Calculated properties

With HSE06 ΔSCF on r²SCAN+rVV10 geometries, we obtain for an O atom (in a molecule with no bond to the surface; bonded to C and Si; accepting an H bond from O) of intact adsorbed SiMe3(OMe) on OH-terminated α-cristobalite SiO2(101) bearing 4.9 single Si–OH groups per square nanometer (surface coverage 0.61 nm⁻²) (remark: its lab check passed, but had no case like this) an O 1s binding energy (referenced to the vacuum level of the adsorbate-free surface, calibrated to one measured line) of 537.99 eV and an oxygen 1s core-electron binding energy shift (ΔCEBE) from the same level in the substrate of 0.04 eV.